Computed values

Within PBEsol, Mg_Si at the (011) twin boundary in C54 TiSi₂ (1.13 nm² of boundary area per solute atom, cell axes in order of increasing length a, b, c) (remark: not checked against measurements) is found to have a segregation energy at the most stable site, relative to a substitutional site in bulk TiSi₂ (negative = favorable segregation) of -0.01 eV.